Computed values

## Mg2Ag2BiSb (Imma)
OFR2 results
N(E) within ~0.4 eV of E<sub>F</sub>: 0.190 states/eV per atom

## Al<sub>2</sub>InSc<sub>5</sub> (I4/mcm)
r2SCAN+SOC results
N(E) within ~0.4 eV of E<sub>F</sub>: 0.923 states/eV per atom

## Sn<sub>3</sub>Pd<sub>12</sub>Cr (P4/mmm), indium substitutional on tin (site 1 of 2), 1 in 6
r²SCAN results
N(E) within ~0.4 eV of E<sub>F</sub>: 0.669 states/eV per atom
spin polarisation near the Fermi level: 27.15 %
net spin magnetisation per cell: 6.335 Bohr magnetons
highest spin magnetic moment among all atomic sites: 3.477 Bohr magnetons

## PtTiTe<sub>4</sub> (P-3m1)
BEEF-vdW results
N(E) within ~0.4 eV of E<sub>F</sub>: 0.548 states/eV per atom

## Sc6IrAg5 (Immm), neutral Ag vacancy (site 2 of 3), 24-atom cell
PBEsol results
N(E) within ~0.4 eV of E<sub>F</sub>: 0.879 states/eV per atom

## Zn<sub>4</sub>Ba<sub>4</sub>N (I4/mmm), neutral zinc interstitial, 36-atom cell
r2SCAN+D4+SOC results
N(E) within ~0.4 eV of E<sub>F</sub>: 0.639 states/eV per atom

## Zr3TiN4 (Cmmm), neutral Ti vacancy, 32-atom cell
HSE06 results
N(E) within ~0.4 eV of E<sub>F</sub>: 0.258 states/eV per atom

## Hf4CuZn (P4/mmm)
PBEsol results
N(E) within ~0.4 eV of E<sub>F</sub>: 0.707 states/eV per atom

## AuPd<sub>5</sub>Mg<sub>2</sub>Ca<sub>4</sub>As<sub>8</sub> (P-42m), far pair
r2SCAN+SOC results
N(E) within ~0.4 eV of E<sub>F</sub>: 0.336 states/eV per atom

## Zn<sub>4</sub>Ru (I4/m), cadmium substitutional on zinc, 1 in 20
BEEF-vdW results
N(E) within ~0.4 eV of E<sub>F</sub>: 0.390 states/eV per atom

## BaMgCu2Si2 (P-3m1), Zn substituting for Cu, 25% Zn
HSE06 results
N(E) within ~0.4 eV of E<sub>F</sub>: 0.316 states/eV per atom

## UCoAs2 (P4/nmm)
LDA results
N(E) within ~0.4 eV of E<sub>F</sub>: 1.803 states/eV per atom
spin polarisation near the Fermi level: 36.30 %
highest spin magnetic moment among all atomic sites: 0.863 Bohr magnetons

## NiAs-type PtSn (P63/mmc), Ir substituting for Pt, 1 in 16
vdW-DF-cx results
remark: doubtful
N(E) within ~0.4 eV of E<sub>F</sub>: 0.350 states/eV per atom

## MnCr<sub>2</sub>V (I4/mmm), cobalt substitutional on manganese, 1 in 8
PBEsol results
N(E) within ~0.4 eV of E<sub>F</sub>: 0.823 states/eV per atom
spin polarisation near the Fermi level: 7.48 %
net spin magnetisation per cell: 1.338 Bohr magnetons
highest spin magnetic moment among all atomic sites: 0.965 Bohr magnetons

## B2 NiMn (Pm-3m), W substituting for Mn, 12.5% W
HISS results
N(E) within ~0.4 eV of E<sub>F</sub>: 0.150 states/eV per atom
spin polarisation near the Fermi level: 99.47 %
net spin magnetisation per cell: 39 Bohr magnetons
highest spin magnetic moment among all atomic sites: 4.222 Bohr magnetons

## Sr2Cu3O5 (Cmmm), In substituting for Sr, 1 in 8
SOGGA results
N(E) within ~0.4 eV of E<sub>F</sub>: 0.268 states/eV per atom

## ordered In<sub>0.5</sub>Al<sub>0.5</sub>P<sub>0.5</sub>Sb<sub>0.5</sub> (P3m1)
r²SCAN results
N(E) within ~0.4 eV of E<sub>F</sub>: 0.061 states/eV per atom

## A15 AuTa<sub>3</sub>, silver substitutional on tantalum, 1 in 24
PBEsol results
remark: doubtful: the average over energy may be far from the value at the Fermi level itself, and can even change the other way
N(E) within ~0.4 eV of E<sub>F</sub>: 0.963 states/eV per atom

## Nb<sub>5</sub>B<sub>2</sub>As (Fmmm), neutral vacancy on the boron sublattice, 32-atom cell
r2SCAN+SOC results
N(E) within ~0.4 eV of E<sub>F</sub>: 0.376 states/eV per atom

## ZnRh<sub>2</sub>Sr<sub>3</sub> (R-3c), barium substitutional on strontium, 1 in 12
HSE06 results
N(E) within ~0.4 eV of E<sub>F</sub>: 0.345 states/eV per atom

## La<sub>7</sub>Mg (Fm-3m)
r²SCAN results
N(E) within ~0.4 eV of E<sub>F</sub>: 1.269 states/eV per atom

## L12 Rh<sub>3</sub>Ta, manganese substitutional on tantalum, 1 in 8
PBEsol results
N(E) within ~0.4 eV of E<sub>F</sub>: 0.721 states/eV per atom
spin polarisation near the Fermi level: 11.06 %
net spin magnetisation per cell: 3.236 Bohr magnetons
highest spin magnetic moment among all atomic sites: 3.415 Bohr magnetons

## Al<sub>3</sub>NiPtCoZr<sub>3</sub> (P3), neutral vacancy on the zirconium sublattice, 27-atom cell
r²SCAN results
N(E) within ~0.4 eV of E<sub>F</sub>: 0.570 states/eV per atom

## Ru<sub>2</sub>MnNb (C2/m)
BEEF-vdW results
N(E) within ~0.4 eV of E<sub>F</sub>: 0.661 states/eV per atom
spin polarisation near the Fermi level: 28.65 %
highest spin magnetic moment among all atomic sites: 3.284 Bohr magnetons

## La2Pd5Si2 (P4/mmm), neutral La vacancy (12-fold site), 36-atom cell
r²SCAN results
N(E) within ~0.4 eV of E<sub>F</sub>: 0.507 states/eV per atom

## IrMgP (P2<sub>1</sub>/c), platinum substitutional on iridium, 25% Pt
r²SCAN results
N(E) within ~0.4 eV of E<sub>F</sub>: 0.233 states/eV per atom

## AlAg<sub>2</sub>Y<sub>3</sub> (C2/m)
optB88-vdW results
N(E) within ~0.4 eV of E<sub>F</sub>: 0.845 states/eV per atom

## Ca2InBi5 (I4/mmm), neutral Ca-on-In antisite, 32-atom cell
r²SCAN results
N(E) within ~0.4 eV of E<sub>F</sub>: 0.484 states/eV per atom

## ordered BaMg<sub>2</sub>In<sub>1.5</sub>Ga<sub>0.5</sub> (C222), tin substitutional on indium (4-fold site), 1 in 9
HSE06 results
N(E) within ~0.4 eV of E<sub>F</sub>: 0.505 states/eV per atom

## WHf<sub>3</sub>C<sub>4</sub> (C2/m)
HSE06 results
N(E) within ~0.4 eV of E<sub>F</sub>: 0.158 states/eV per atom

## TaNiGe (P-62m), neutral Ge vacancy (next to 3 Ni and 6 Ta), 27-atom cell
HSE06 results
N(E) within ~0.4 eV of E<sub>F</sub>: 0.421 states/eV per atom

## Pt4SSe5Te2 (P3m1), Cl substituting for Se (site 1 of 5), 1 in 15
r2SCAN+SOC results
N(E) within ~0.4 eV of E<sub>F</sub>: 0.318 states/eV per atom